DFT results

one F atom on a free-standing h-BN sheet, one layer thick, with a 21.8° tilt boundary of pentagonal and heptagonal rings containing N–N bonds, the relaxed defect's two sides differ, and one is called the upper; r2SCAN+rVV10 (remark: bonds of the sheet break open; the atom probably desorbs more easily than it passes); zero-point correction to the barrier to pass through the sheet from where it lands (from above): 0.01 eV